{"compound": "Sc₆C₂O₂N", "space_group": "C2/m, monoclinic", "system": "spin-orbit: if heavy", "method": "DFT-r2SCAN", "r2SCAN resistivity of a square wire of width 8 nm at 300 K, including any spin-orbit correction [uOhm cm]": 33.1}
{"compound": "Zn₃GeP₂Se₂", "space_group": "P4̄m2, tetragonal", "method": "r2SCAN+rVV10", "net magnetization [Bohr magnetons per atom]": 0.0}
{"compound": "Mn₃Ag₄O₈", "space_group": "R32, rhombohedral", "method": "Boltzmann equation in r2SCAN+U", "average frequency-normalised phonon broadening at 300 K from r2SCAN+U Boltzmann transport calculations [%]": 8.01}
{"compound": "In₁₆Mn₇CdO₃₂", "space_group": "P4̄3m, cubic", "system": "temperature: 300, grain: 50", "method": "r2SCAN+U", "remark": "without scattering by spins", "phonon thermal conductivity κph in the direction where it is highest, from the Boltzmann equation with r2SCAN+U at 300 K [W m⁻¹ K⁻¹]": 15.64, "r2SCAN+U BTE mean phonon thermal conductivity at 300 K neglecting phonon-isotope scattering [W m⁻¹ K⁻¹]": 15.68, "r2SCAN+U phonon thermal conductivity in the a direction at 300 K from Boltzmann transport theory [W m⁻¹ K⁻¹]": 15.64, "lattice contribution to the thermal conductivity along b at 300 K (Peierls–Boltzmann equation, r2SCAN with a Hubbard U correction) [W m⁻¹ K⁻¹]": 15.64, "c-axis lattice thermal conductivity at 300 K from the Boltzmann transport equation with r2SCAN+U [W m⁻¹ K⁻¹]": 15.64}
{"compound": "Zr₄SiP₃", "space_group": "P6̄m2, hexagonal", "method": "DFT-PBEsol", "bulk modulus [GPa]": 140}
{"compound": "Au₄Ba₈AsP₃", "space_group": "Pm3̄m, cubic", "system": "(1 1 1)-oriented surface", "method": "r2SCAN+rVV10", "remark": "may be polar", "surface energy [J/m2]": 0.8}
{"compound": "ZnLiBS₃", "space_group": "Cc, monoclinic", "method": "DFT-r2SCAN", "bulk modulus [GPa]": 43}
{"compound": "Zn₅GeAs₂S₄", "space_group": "P4̄m2, tetragonal", "system": "bands: hse06, direction: fastest, kelvin: 300, field: 100, length: 50, alpha: 0.7", "method": "ensemble Monte Carlo (on r2SCAN's valleys corrected by HSE06, with an input set by hand)", "remark": "with an input chosen by hand", "electron peak velocity v_peak [10⁷ cm/s]": 1.58, "field required for 90% of maximum electron velocity [kV/cm]": 20, "Monte Carlo electron mobility along the field [cm²/Vs]": 1100}
{"compound": "Cs₂Ga₂TaO₉As", "space_group": "P2₁/m, monoclinic", "system": "temperature: 300", "method": "DFT-HSE06", "lattice part of the thermal conductivity parallel to c at 300 K (Boltzmann transport theory, HSE06 hybrid DFT) [W m⁻¹ K⁻¹]": 1.04}
{"compound": "Nb₂Ti₂Ba₂KRbO₁₂", "space_group": "Pm, monoclinic", "method": "DFT-r2SCAN", "formation enthalpy [eV/atom]": -3.1}
{"compound": "Bi₂Pb₃Te₆", "space_group": "Cmcm, orthorhombic", "system": "(0 0 1)-oriented surface", "method": "r2SCAN+rVV10", "ionization energy [eV]": 5.1}
{"compound": "AlHCl₂", "space_group": "Immm, orthorhombic", "method": "r2SCAN+rVV10", "bulk modulus [GPa]": 31}
{"compound": "AlInZn₄MgO₈", "space_group": "R3m, rhombohedral", "method": "r2SCAN, averaged at 300 K, over all directions", "mean hole effective mass mh* [m_e]": 2.02}
{"compound": "GeV₂O₇", "space_group": "C2/c, monoclinic", "method": "r2SCAN+U", "net magnetization [Bohr magnetons per atom]": 0.0}
{"compound": "Sc₂SCl₂", "space_group": "P3̄m1, trigonal", "method": "r2SCAN+rVV10, from the optical spectrum", "Drude plasma frequency [eV]": 3.40}
{"compound": "Ni₂TaZr₃", "space_group": "Fd3̄m, cubic", "method": "DFT-r2SCAN", "computed band gap [eV]": 0.0}